a single Sn adatom on Ir(100)
functional: r²SCAN+rVV10
adatom–Ir bond length (shortest) at the lowest-barrier diffusion transition state: 2.62 angstrom
adatom height at the transition state of the easiest hop, relative to the clean surface's outermost atom: 2.24 angstrom
Bader charge at the transition state of the lowest-barrier hop: 0.69 e
unsigned Hirshfeld spin moment of the adatom in the transition state for the easiest hop: 0.00 μB